First-principles data

[r2SCAN+D3(BJ)] InGaSSe (P63mc): lattice constant a = 3.787 Å, lattice constant c = 16.35 Å, density = 4.834 g/cm³, mean distance to the nearest neighbour = 2.493 Å
[r2SCAN meta-GGA] CuSbTe (C2/c, monoclinic) (remark: doubtful: two programs disagree under PBEsol): lattice constant a = 11.71 Å, lattice constant b = 4.449 Å, lattice constant c = 12.38 Å
[r2SCAN meta-GGA] Mg2PdNi (P4/mmm, tetragonal): lattice constant a = 4.219 Å, lattice constant c = 3.313 Å, density = 6.016 g/cm³, mean distance to the nearest neighbour = 2.682 Å
[r2SCAN+rVV10] GaSb3STe5 (R3m), at 2 GPa: lattice constant a = 4.107 Å, lattice constant c = 57.96 Å, density = 6.501 g/cm³, mean distance to the nearest neighbour = 2.872 Å, shortest distance from Te to its first shell of neighbours = 2.744 Å, longest distance from Te to its first shell of neighbours = 3.155 Å
[HSE06 hybrid DFT] Rb3K2AgSb2 (R-3m, rhombohedral): lattice constant a = 6.130 Å, lattice constant c = 29.50 Å, density = 3.560 g/cm³, mean distance to the nearest neighbour = 3.316 Å, mean distance from Sb to its nearest neighbour = 2.694 Å
[r2SCAN meta-GGA] ordered Cs0.25K0.75H (I4/mmm, tetragonal), pressure: 1.5 GPa: lattice constant a = 5.723 Å, lattice constant c = 11.31 Å, density = 2.280 g/cm³, mean distance to the nearest neighbour = 2.759 Å, shortest distance from Cs to its first shell of neighbours = 2.861 Å, longest distance from Cs to its first shell of neighbours = 3.020 Å
[r2SCAN meta-GGA] Li4SrP2 (R-3m, rhombohedral): lattice constant a = 4.276 Å, lattice constant c = 23.50 Å, density = 2.374 g/cm³, mean distance to the nearest neighbour = 2.597 Å
[HSE06 hybrid DFT] RbCsAg2Te2 (C2/m): lattice constant a = 8.384 Å, lattice constant b = 4.843 Å, lattice constant c = 10.85 Å, density = 5.195 g/cm³, mean distance to the nearest neighbour = 3.160 Å, mean distance from Cs to its 12 nearest neighbours = 3.974 Å
[HSE06 hybrid DFT] CsRb2NbSe3Te (Cm, monoclinic), uniaxially strained by +3% along [010]: lattice constant a = 9.037 Å, lattice constant b = 11.20 Å, lattice constant c = 7.691 Å, density = 3.843 g/cm³, mean distance to the nearest neighbour = 2.831 Å, shortest distance from Rb to its first shell of neighbours = 3.406 Å
[r2SCAN meta-GGA] SrLaPd2As2 (C2/m): lattice constant a = 7.535 Å, lattice constant b = 4.342 Å, lattice constant c = 8.465 Å, density = 7.066 g/cm³, mean distance to the nearest neighbour = 2.762 Å, mean distance from Sr to its 12 nearest neighbours = 3.330 Å
[r2SCAN meta-GGA] Y3GaSe2 (Immm, orthorhombic), -1% equibiaxial strain in (001): lattice constant a = 3.975 Å, lattice constant b = 5.762 Å, lattice constant c = 12.75 Å, density = 5.623 g/cm³, mean distance to the nearest neighbour = 2.881 Å, shortest distance from Se to its first shell of neighbours = 2.882 Å
[r2SCAN meta-GGA] Ba2MgCd3Ge4 (C222), -0.5% biaxial strain in the (001) plane: lattice constant a = 6.604 Å, lattice constant b = 11.25 Å, lattice constant c = 6.672 Å, density = 6.209 g/cm³, mean distance to the nearest neighbour = 2.847 Å, shortest distance from Mg to its first shell of neighbours = 2.760 Å
[HSE06+D3] LaFClI (R3m, rhombohedral), -1.5% equibiaxial strain in (0001): lattice constant a = 4.162 Å, lattice constant c = 22.20 Å, density = 4.790 g/cm³, mean distance to the nearest neighbour = 2.770 Å, shortest distance from Cl to its first shell of neighbours = 2.959 Å, longest distance from Cl to its first shell of neighbours = 2.965 Å
[r2SCAN meta-GGA] Ga7N2P2As3 (R3m, rhombohedral), -0.75% equibiaxial strain in (0001): lattice constant a = 3.723 Å, lattice constant c = 64.58 Å, density = 5.160 g/cm³, mean distance to the nearest neighbour = 2.207 Å, shortest distance from Ga to its first shell of neighbours = 1.943 Å, longest distance from Ga to its first shell of neighbours = 2.439 Å
[r2SCAN meta-GGA] Sc8Zr2ZnHg (I4/mmm): lattice constant a = 4.591 Å, lattice constant c = 26.27 Å, density = 4.848 g/cm³, mean distance to the nearest neighbour = 3.079 Å
[DFT (PBEsol)] MgCd2S2Te (Imm2): lattice constant a = 4.247 Å, lattice constant b = 12.72 Å, lattice constant c = 5.985 Å, density = 4.528 g/cm³, mean distance to the nearest neighbour = 2.524 Å, mean distance from S to its 4 nearest neighbours = 2.518 Å
[r2SCAN meta-GGA] Ni4GeSi (P4/mmm): lattice constant a = 3.653 Å, lattice constant c = 5.692 Å, density = 7.334 g/cm³, mean distance to the nearest neighbour = 2.289 Å
[r2SCAN meta-GGA] TiIr2Cu (P4/mmm, tetragonal): lattice constant a = 3.908 Å, lattice constant c = 3.587 Å, density = 15.03 g/cm³, mean distance to the nearest neighbour = 2.652 Å
[r2SCAN meta-GGA] zinc-blende BP (F-43m, cubic): lattice constant a = 4.532 Å, density = 2.982 g/cm³, mean distance to the nearest neighbour = 1.962 Å, mean distance from P to its 4 nearest neighbours = 1.962 Å [experiment: a = 4.537 Å (zinc blende), density = 2.9 g/cm³]
[r2SCAN meta-GGA] Ca2FeCo3Si2P2 (C2), +2.4% biaxial strain in the (001) plane: lattice constant a = 5.525 Å, lattice constant b = 10.03 Å, lattice constant c = 5.349 Å, density = 4.827 g/cm³, mean distance to the nearest neighbour = 2.373 Å, shortest distance from Fe to its first shell of neighbours = 2.197 Å
[r2SCAN meta-GGA] Mg4Si3GeN8 (P1), +1.2% uniaxial strain along [010]: lattice constant a = 5.023 Å, lattice constant b = 5.391 Å, lattice constant c = 6.461 Å, density = 3.475 g/cm³, mean distance to the nearest neighbour = 1.832 Å, shortest distance from Si to its first shell of neighbours = 1.736 Å
[HSE06 hybrid DFT] LuMoO4Br (P-1, triclinic), uniaxially strained by -0.8% along [001]: lattice constant a = 5.968 Å, lattice constant b = 6.578 Å, lattice constant c = 6.887 Å, density = 5.692 g/cm³, mean distance to the nearest neighbour = 1.976 Å, shortest distance from O to its first shell of neighbours = 1.735 Å
[r2SCAN meta-GGA] La2AuAg3 (Pmm2, orthorhombic), pressure: 2 GPa: lattice constant a = 3.621 Å, lattice constant b = 4.765 Å, lattice constant c = 8.268 Å, density = 9.291 g/cm³, mean distance to the nearest neighbour = 2.912 Å, shortest distance from La to its first shell of neighbours = 3.243 Å
[DFT (PBEsol)] Fe2Pt2Al (C2/m, monoclinic): lattice constant a = 8.242 Å, lattice constant b = 3.738 Å, lattice constant c = 5.772 Å, density = 13.15 g/cm³, mean distance to the nearest neighbour = 2.564 Å, mean distance from Al to its 12 nearest neighbours = 2.664 Å
[r2SCAN meta-GGA] Pt5Si (P-1, triclinic): lattice constant a = 3.960 Å, lattice constant b = 5.002 Å, lattice constant c = 5.618 Å, density = 18.30 g/cm³, mean distance to the nearest neighbour = 2.470 Å, mean distance from Si to its 12 nearest neighbours = 2.764 Å
[r2SCAN meta-GGA] GaAlBAs3 (P3m1), at 5 GPa: lattice constant a = 3.735 Å, lattice constant c = 9.336 Å, density = 4.893 g/cm³, mean distance to the nearest neighbour = 2.234 Å, shortest distance from Al to its first shell of neighbours = 2.350 Å, longest distance from Al to its first shell of neighbours = 2.392 Å
[DFT (PBEsol)] TlAsTe2 (R3m, rhombohedral): lattice constant a = 4.149 Å, lattice constant c = 23.86 Å, density = 7.486 g/cm³, mean distance to the nearest neighbour = 2.991 Å
[r2SCAN meta-GGA] ordered Mg0.5Cd0.5S0.5Se0.5 (Pmm2, orthorhombic), +0.8% equibiaxial strain in (010): lattice constant a = 4.206 Å, lattice constant b = 4.162 Å, lattice constant c = 5.914 Å, density = 3.974 g/cm³, mean distance to the nearest neighbour = 2.521 Å, shortest distance from Mg to its first shell of neighbours = 2.475 Å
[r2SCAN meta-GGA] YNiB2 (Amm2), +2.25% uniaxial strain along [100]: lattice constant a = 3.914 Å, lattice constant b = 4.769 Å, lattice constant c = 5.928 Å, density = 5.078 g/cm³, mean distance to the nearest neighbour = 1.971 Å, shortest distance from Y to its first shell of neighbours = 2.745 Å
[r2SCAN meta-GGA] Zn6S2TeSe3 (P1, triclinic), uniaxially strained by -1.5% along [001]: lattice constant a = 6.936 Å, lattice constant b = 6.923 Å, lattice constant c = 6.813 Å, density = 5.080 g/cm³, mean distance to the nearest neighbour = 2.388 Å, shortest distance from Te to its first shell of neighbours = 2.591 Å
[r2SCAN meta-GGA] Pd2AsTe (P-6m2, hexagonal): lattice constant a = 3.980 Å, lattice constant c = 5.730 Å, density = 8.774 g/cm³, mean distance to the nearest neighbour = 2.686 Å
[r2SCAN meta-GGA] ordered In0.2Al0.8P0.2As0.8 (R3m, rhombohedral), +1% equibiaxial strain in (0001): lattice constant a = 4.082 Å, lattice constant c = 49.39 Å, density = 3.868 g/cm³, mean distance to the nearest neighbour = 2.452 Å, shortest distance from Al to its first shell of neighbours = 2.375 Å, longest distance from Al to its first shell of neighbours = 2.486 Å